LiAg3O2 in Ibam | r²SCAN+SOC (remark: The undoped crystal's own electrons and holes change the coefficient by 10 μV/K or more up to 10¹⁸ per cm³ at 900 K, and the second set's often at heavier doping and lower temperature too. Those values hang on the gap, and on giving electrons and holes the same relaxation time. r2SCAN usually makes a gap too narrow. HSE06 gives these bands a gap of 1.83 eV) | undoped carriers of each sign (600 K) 5.7e+15 per cm³ | undoped carriers of each sign (900 K) 3.5e+17 per cm³
Cu2InGaTe4 in #82, hole carriers | HSE06+SOC | highest power factor over relaxation time (300 K) 5.0 ×10¹⁰ W/(m K² s) | highest power factor over relaxation time (600 K) 15 ×10¹⁰ W/(m K² s) | highest power factor over relaxation time (900 K) 32 ×10¹⁰ W/(m K² s)
hexagonal ZIS in #164, temp. 300 K | r²SCAN+rVV10 | frequency below which heat is carried in 100 nm grains (50%) 60 cm-1 | frequency below which heat is carried in 100 nm grains (90%) 93 cm-1
PbC10N2H8Br2 in #12 | r²SCAN+rVV10 | highest phonon frequency 3198 cm-1 | highest longitudinal phonon frequency at gamma 3198 cm-1
tantalum phosphide (TaP) in #109 | r²SCAN | volume 15.7 Å³/atom
niobium sesquioxide (Nb2O3) in #148, hole carriers | HSE06+SOC | Seebeck coefficient at 300 K (doping 1e+18 per cm³) 500 μV/K | Seebeck coefficient at 300 K (doping 1e+19 per cm³) 304 μV/K | Seebeck coefficient at 300 K (doping 1e+20 per cm³) 125 μV/K | Seebeck coefficient at 300 K (doping 1e+21 per cm³) 28 μV/K
Na2TiOS2 in #14 | r²SCAN | electronic permittivity 3.89 | ionic permittivity 3.95 | refractive index 1.97 | birefringence 0.130 | reflectance below the gap 0.107 | electronic polarisability 14.4 Å³ per formula unit
BaY2PdO5 in P4/mbm, at 600 K | r²SCAN | lattice thermal conductivity (a) 1.7 W/(m K) | lattice thermal conductivity (b) 1.7 W/(m K) | lattice thermal conductivity (c) 2.3 W/(m K)